DFT results

| compound | space group | method | largest atomic magnetic moment [μB] | magnetization [T] | abs(P(E<sub>F</sub>)) [%] | FM stabilisation energy against the most favourable competing order [meV per magnetic atom] |
|---|---|---|---|---|---|---|
| ScNbGe | I4/mmm | r²SCAN | 0.18 | 0.00 | 0.0 | -4 |